First-principles data

trigonal MoWSe3Te (P3m1, No. 156), tantalum atom occupying a tungsten lattice site, substituted fraction x = 1/4 by DFT (PBEsol) (remark: doubtful) -> net μ_spin per cell 0.458 μ_B, highest spin moment of any atom 0.062 μ_B
rhombohedral PtNi(10-10) surface (R-3m, No. 166), 4.6-Å-thick slab by DFT (PBEsol) -> vacuum work function 5.36 eV
HfMoCo4 (F-43m), neutral Co vacancy, 24-atom cell by DFT (PBEsol) -> electronic density of states near the Fermi level (within about 0.4 eV) 1.513 states/eV per atom
orthorhombic RhGe(100) surface (Pnma, No. 62), 5.7-Å-thick slab by DFT (PBE) -> vacuum work function 4.74 eV